Cs2HgSbBr6 in Fm-3m by r²SCAN+rVV10 => plasma frequency along a 2.60 eV, plasma frequency along b 2.60 eV, plasma frequency along c 2.60 eV, highest plasma frequency of any direction 2.60 eV
Mg2Ni2Sn in P-3m1 by r²SCAN+rVV10 => plasma frequency along a 6.27 eV, plasma frequency along b 6.27 eV, plasma frequency along c 4.76 eV, highest plasma frequency of any direction 6.27 eV